First-principles data

Within r²SCAN+rVV10, SnGeSb2 (R-3m) is found to have an ε_2^inter(3 eV) of 4.9 and an ε_2^inter(5 eV) of 1.4.
orthorhombic Y5Sn2Ge2 (No. 64) was studied in r2SCAN, where its ε_2^inter(0.5 eV) equals 16, its ε_2^inter(0.75 eV) equals 24, its ε_2^inter(1 eV) equals 30, its ε_2^inter(1.25 eV) equals 21, its ε_2^inter(1.5 eV) equals 19 and its ε_2^inter(2 eV) equals 13.
trigonal Sr3Mn2MoO9 (No. 164) was studied in r²SCAN+U, where its ε_2^inter(3 eV) equals 2.6 and its ε_2^inter(5 eV) equals 2.8.
tetragonal ZrTa4Ru5 (No. 123) was studied in r2SCAN, where its ε_2^inter(0.5 eV) equals 86, its ε_2^inter(0.75 eV) equals 44, its ε_2^inter(1 eV) equals 27, its ε_2^inter(1.25 eV) equals 22, its ε_2^inter(1.5 eV) equals 19 and its ε_2^inter(2 eV) equals 22.
Within r2SCAN, monoclinic HfMoAs4 (No. 8) is found to have an ε_2^inter(0.5 eV) of 24, an ε_2^inter(0.75 eV) of 19, an ε_2^inter(1 eV) of 16, an ε_2^inter(1.25 eV) of 15, an ε_2^inter(1.5 eV) of 17 and an ε_2^inter(2 eV) of 22.
CaZnGa2Al (I-4m2) was studied in r2SCAN, where its ε_2^inter(0.5 eV) equals 11, its ε_2^inter(0.75 eV) equals 15, its ε_2^inter(1 eV) equals 14, its ε_2^inter(1.25 eV) equals 20, its ε_2^inter(1.5 eV) equals 18 and its ε_2^inter(2 eV) equals 22.
Within r2SCAN, orthorhombic BaAu3Al (No. 71) is found to have an ε_2^inter(0.5 eV) of 49, an ε_2^inter(0.75 eV) of 42, an ε_2^inter(1 eV) of 32, an ε_2^inter(1.25 eV) of 24, an ε_2^inter(1.5 eV) of 19 and an ε_2^inter(2 eV) of 12.
orthorhombic Y2HfIr2In3 (No. 38) was studied in r2SCAN, where its ε_2^inter(3 eV) equals 14 and its ε_2^inter(5 eV) equals 8.2.
tetragonal Pd5InAl2 (No. 139) was studied in r2SCAN, where its ε_2^inter(0.5 eV) equals 51, its ε_2^inter(0.75 eV) equals 27, its ε_2^inter(1 eV) equals 27, its ε_2^inter(1.25 eV) equals 21, its ε_2^inter(1.5 eV) equals 17 and its ε_2^inter(2 eV) equals 13.
Within r2SCAN, orthorhombic Ca3Ag4In4 (No. 71) is found to have an ε_2^inter(0.5 eV) of 74, an ε_2^inter(0.75 eV) of 39, an ε_2^inter(1 eV) of 32, an ε_2^inter(1.25 eV) of 26, an ε_2^inter(1.5 eV) of 20 and an ε_2^inter(2 eV) of 15.
Hg2Tl6Te3 (P-1) was studied in r²SCAN+rVV10, where its ε_2^inter(3 eV) equals 20 and its ε_2^inter(5 eV) equals 3.3.
orthorhombic AgZn5Al2 (No. 55) was studied in r2SCAN, where its ε_2^inter(3 eV) equals 13 and its ε_2^inter(5 eV) equals 2.0.